DFT results

Calculations on PtRu (P4/mmm) with MACE-MPA-0 (machine-learned potential) yield a cell volume per atom of 15 Å³ per atom. With LDA (VWN), we obtain for GeInTe$_2$ (R$\bar{3}$m) ([1$\bar{1}$00] axis strained uniaxially by +0.5%) a calculated bandgap of 0.0 eV. Calculations on scheelite-type YVO4 (I41/a) with GLLB-SC yield a calculated smallest direct gap of 4.574 eV. When YVO4 (I41/amd) is measured, the optical gap is 4.0 eV (absorption edge, approximate). Calculations on B$_3$GaTi$_2$ (Imm2) with PET-OMat-S (machine-learned potential) yield a Debye temperature from elastic constants of 616.2 K. With DFT-LDA, we obtain for tetragonal ordered In0.5Al0.25Ga0.25Te (No. 121) a formation enthalpy of -0.3 eV atom⁻¹. Calculations on Si$_4$Ti$_2$VW (Pmm2) with SevenNet-l3i5 (machine-learned potential) yield a cell volume per atom of 15 Å³ per atom. Calculations on BIn$_2$P$_3$ (I$\bar{4}$m2) ([001] axis strained uniaxially by +3%) with TPSS yield a cell volume per atom of 21 Å³ per atom. Calculations on HfMoS$_8$Sn$_2$ (C2/m) (P = 2 GPa) with DFT (PBEsol) yield a cell volume per atom of 21 Å³ per atom. Calculations on Ti3HfCN3 (P4mm) with AM05 yield a D(E) averaged from about 0.2 eV below to about 0.2 eV above E$_F$ of 0.347 states/eV per atom. With r2SCAN meta-GGA, we obtain for CHf$_3$N$_3$Ti (Immm) a calculated bandgap of 0.0 eV. With r2SCAN meta-GGA, we obtain for BCuHg$_2$S$_4$ (I$\bar{4}$) a cell volume per atom of 19 Å³ per atom. With DFT (PBEsol), we obtain for AgF$_8$Sc$_2$ (C2/m) a min. optical phonon freq. at Γ (imag. as negative) of 72.30 1/cm. Calculations on CdPbSb$_4$Sn$_2$ (I$\bar{4}$) (-0.8% (001) biaxial strain) with HSE06 hybrid DFT yield a cell volume per atom of 38 Å³ per atom. With r2SCAN meta-GGA, we obtain for TaFeNiAl (F-43m) (on the lattice of TaFeIrAl) a D(E) averaged from about 0.2 eV below to about 0.2 eV above E$_F$ of 0.251 states/eV per atom, an average band velocity magnitude at E$_F$ of 3.375 10⁵ m/s, an electron spin polarization in an energy window around E$_F$ of 70.98 % and a largest local spin magnetic moment μ$_{spin}$ of 1.606 μ_B. Calculations on Rh$_2$Sn$_2$Sr (I4/mmm) with r2SCAN meta-GGA yield a formation enthalpy of -0.7 eV atom⁻¹. With DFT (PBEsol), we obtain for Ag$_2$CdSeSiTe$_3$ (Cm) a min. optical phonon freq. at Γ (imag. as negative) of 27.38 1/cm.